Q: What does r2SCAN+U give for monoclinic U3Cs4Si4O17 (Cm, monoclinic)?
A: The net spin moment (with spin-orbit coupling) is 3.75 μB per formula unit.